First-principles data

| Formula | Symmetry | System | Method | Remark | Highest phonon wavenumber at q = 0 (without LO–TO splitting) [1/cm] |
|---|---|---|---|---|---|
| Ti2PdNiZn2In2 | P-4m2 | on the lattice of Zr2PdNiZn2In2 | MACE-MPA-0 (machine-learned potential) | without LO-TO splitting | 198 |